Calculations on a surface Ge atom (bonded to 3 Ge, and to In of the adsorbate; 0.2 Å below the adsorbate-free surface's top heavy atom; one of 2 alike) beside the adsorbed product of the step InMe3 → InMe2* + Me* on bare Ge(100) in the p(2×2) buckled-dimer reconstruction (at a coverage of 0.78/nm²) with r2SCAN on r2SCAN+rVV10 geometries (remark: the product may have lower forms) yield a Bader charge of Ge (ground state) of -0.17 e, a Bader charge of Ge (with the core hole, counting its charge) of -0.45 e and a range of the initial-state Ge 3d5/2 shifts over the like atoms (highest less lowest) of 0.11 eV.